Calculated properties

Compound; Symmetry; Method; Remark; Result
CoCu3Al5; I-4m2; r2SCAN; doubtful; "elastic stiffness c44 41.61 GPa; ν_VRH 0.333; v_L (polycrystal) 5.828 km/s; polycrystalline shear wave velocity 2.918 km/s; Θ_D (elastic) 392.1 K"
SrMgGaGe2; I-4m2; PET-MAD-S 1.6 (machine-learned potential); -; "elastic stiffness c44 15.43 GPa; ν_VRH 0.302; v_L (polycrystal) 4.090 km/s; polycrystalline shear wave velocity 2.177 km/s; Θ_D (elastic) 256.9 K"
HfCo2Ga; P6_3/mmc; MACE-MPA-0 (machine-learned potential); -; "elastic stiffness c44 65.53 GPa; ν_VRH 0.337"
TiIrZn2; F-43m; PBEsol; -; "elastic stiffness c44 86.60 GPa; ν_VRH 0.412"
TaCo4Al5; P4/mmm; PET-OMat-S (machine-learned potential); -; "elastic stiffness c44 132.2 GPa; ν_VRH 0.259; v_L (polycrystal) 6.421 km/s; polycrystalline shear wave velocity 3.663 km/s; Θ_D (elastic) 520.8 K"
Mn4ZnN3; P6_3/mmc; MACE-MPA-0 (machine-learned potential); -; "elastic stiffness c44 101.4 GPa; ν_VRH 0.190"
Li2BeGeSe4; I-4; MACE-MPA-0+D3(BJ) (machine-learned potential); -; "elastic stiffness c44 33.11 GPa; maximum phonon frequency at Γ (simulation cell) 502.3 cm^-1; ν_VRH 0.318; v_L (polycrystal) 4.167 km/s; polycrystalline shear wave velocity 2.153 km/s; Θ_D (elastic) 260.4 K"
ZrPt5Zn4; P4/mmm; PET-OMAD-S (machine-learned potential); -; "elastic stiffness c44 88.07 GPa; ν_VRH 0.350; v_L (polycrystal) 4.152 km/s; polycrystalline shear wave velocity 1.996 km/s; Θ_D (elastic) 273.1 K"
Pd3AgCu2; P-3m1; PET-OMAD-S (machine-learned potential); -; "elastic stiffness c44 48.60 GPa; ν_VRH 0.342; v_L (polycrystal) 4.675 km/s; polycrystalline shear wave velocity 2.289 km/s; Θ_D (elastic) 318.2 K"
Ag4TiTe4; I-42m; PET-OMat-S (machine-learned potential); -; "elastic stiffness c44 12.74 GPa; maximum phonon frequency at Γ (simulation cell) 234.0 cm^-1; ν_VRH 0.337; v_L (polycrystal) 2.889 km/s; polycrystalline shear wave velocity 1.433 km/s; Θ_D (elastic) 154.0 K"
LaAg3In2; P6_3/mmc; PET-OMAD-S (machine-learned potential); -; "elastic stiffness c44 10.21 GPa; ν_VRH 0.407; v_L (polycrystal) 3.224 km/s; polycrystalline shear wave velocity 1.276 km/s; Θ_D (elastic) 153.7 K"
Ba2RhAuN; P4/mmm; PET-OMat-S (machine-learned potential); -; "elastic stiffness c44 16.09 GPa; ν_VRH 0.298; v_L (polycrystal) 3.536 km/s; polycrystalline shear wave velocity 1.896 km/s; Θ_D (elastic) 213.5 K"
Sr3Al2MoO9; P-3m1; PET-OMat-S+D3(BJ) (machine-learned potential); -; "elastic stiffness c44 88.60 GPa; ν_VRH 0.243"
Sb2ScAlO6; R3m; HSE06; -; "elastic stiffness c44 26.30 GPa; ΔH_mix relative to SbAlO3 (R3m) and SbScO3 (R3m) 16.62 meV per atom; ν_VRH 0.310; v_L (polycrystal) 5.436 km/s; polycrystalline shear wave velocity 2.855 km/s; Θ_D (elastic) 403.9 K"
ZrNiCuAl; P-6m2; EAM (force field); -; "elastic stiffness c44 29.34 GPa; ν_VRH 0.392; v_L (polycrystal) 4.650 km/s; polycrystalline shear wave velocity 1.962 km/s; Θ_D (elastic) 264.9 K"
Ag8P; I4/mmm; PET-OMat-S (machine-learned potential); -; "elastic stiffness c44 31.35 GPa; ν_VRH 0.418; v_L (polycrystal) 3.376 km/s; polycrystalline shear wave velocity 1.266 km/s; Θ_D (elastic) 164.4 K"
BaAg4Sb2; P4_2/mnm; PET-OMAD-S (machine-learned potential); -; "elastic stiffness c44 21.51 GPa; ν_VRH 0.381"
Fr3K2AgP2; R-3m; PET-MAD-S 1.6 (machine-learned potential); -; "elastic stiffness c44 4.48 GPa; maximum phonon frequency at Γ (simulation cell) 265.0 cm^-1; ν_VRH 0.360; v_L (polycrystal) 2.405 km/s; polycrystalline shear wave velocity 1.125 km/s; Θ_D (elastic) 114.1 K"
α-RbN3; I4/mcm; HSE06; -; "elastic stiffness c44 7.63 GPa; ν_VRH 0.270; v_L (polycrystal) 3.373 km/s; polycrystalline shear wave velocity 1.893 km/s; Θ_D (elastic) 233.8 K"
ZrTa4Nb3N8; P3m1; PET-OMat-S (machine-learned potential); -; "elastic stiffness c44 162.0 GPa; ν_VRH 0.282"
ordered Hf2Sn0.5Ge0.5; P4/mcc; SevenNet-0 (machine-learned potential); -; "elastic stiffness c44 45.75 GPa; ν_VRH 0.363; v_L (polycrystal) 3.694 km/s; polycrystalline shear wave velocity 1.712 km/s; Θ_D (elastic) 207.8 K"
Ga5N2PAs2; R3m; r2SCAN; -; "elastic stiffness c44 49.30 GPa; ν_VRH 0.285; Vickers hardness (empirical model) 7.326 GPa; v_L (polycrystal) 5.515 km/s; polycrystalline shear wave velocity 3.024 km/s; Θ_D (elastic) 387.0 K"
CdZn4S4Se; I-4m2; PET-MAD-S 1.6 (machine-learned potential); -; "elastic stiffness c44 37.22 GPa; ν_VRH 0.321; v_L (polycrystal) 4.827 km/s; polycrystalline shear wave velocity 2.480 km/s; Θ_D (elastic) 298.4 K"
HfPtCuIn; F-43m; PBEsol; -; "elastic stiffness c44 80.44 GPa; ν_VRH 0.389"